Calculated properties

| compound | space group | case | functional | calculated VBM–CBM gap [eV] | lab value |
|---|---|---|---|---|---|
| FeSeTe | Pmn21, #31 | - | TASK | 0.6 | - |
| CaCdH2O2F2 | Pm | - | HISS | 6.0 | - |
| AsHf4PTe4 | C2/m, #12 | - | HSE06+D3(BJ) | 0.0 | - |
| Cr2Ir | Cmcm | +3.38% shear strain between [100] and [010] | optB88-vdW | 0.0 | - |
| Cd4SSe3 | Pm, #6 | - | DFT-HSE06 | 1.6 | - |
| HfO6PtSr2 | C2/m, #12 | (001) biaxial strain, ε = +1.5% | DFT-r2SCAN | 2.1 | - |
| Al2SiTe | I-42d, #122 | - | PBE0 | 2.2 | - |
| beta-GaS | P63/mmc | +2.25% shear strain between [1-100] and [11-20] | PBE0-1/3 | 3.6 | unstrained GaS (P63/mmc): band gap = 2.4 eV (approximate) |
| BKO2 | I-42d, #122 | - | DFT-HSE06 | 8.3 | - |
| InSb | R-3m, #166 | - | optB86b-vdW | 0.0 | InSb (F-43m): band gap = 0.17 eV (298 K) |
| Al5Cu | P-3m1, #164 | in the unit cell of AgAl5 | DFT (LDA) | 0.0 | - |
| HfO4Ti | Pmn21, #31 | - | HSEsol | 3.0 | HfO4Ti (orthorhombic, Pbcn): optical gap = 3.42 eV (film, as deposited, indirect allowed transition, XPS Hf:Ti 0.48:0.52, optical absorption) |
| Br6CdGeLi2 | R3, #146 | in the unit cell of Li2CdSnBr6 | HISS | 3.7 | - |
| Cl2Tl2Zn | I4/mmm, #139 | in the unit cell of HgTl2Cl2 | OFR2 | 2.1 | - |
| Cd2Hg3S5 | R3m | - | DFT-PBEsol | 0.0 | - |
| GaLaNiPt | R3m, #160 | - | DFT-PBEsol | 0.0 | - |
| Sc2SiGeSe6 | R3 | -4.5% biaxial strain in the (0001) plane, other dimensions held | HSE06+D3(BJ) | 1.3 | - |
| Ba2O9SrW2 | R-3m, #166 | - | DFT-HSE06 | 4.1 | - |
| LiCo2Si | Fm-3m | on the lattice of LiRh2Si | HISS | 0.0 | - |
| SnSiO4 | Cmmm | -4.5% biaxial strain in the (001) plane, other dimensions held | DD-r²SCANH | 6.9 | - |
| Mg2Pb3 | R-3m, #166 | [0001], [11-20] shear strain component = +1.2% | rMS-RPBEl | 0.0 | - |
| Zr3Te2S2Se2 | Cm | - | DFT-r2SCAN | 0.0 | - |
| RhCd2 | P4/mmm | - | HSE03 | 0.0 | - |
| AgScSeTe | R-3m, #166 | in the unit cell of YAgSeTe | DFT-HSE06 | 1.7 | - |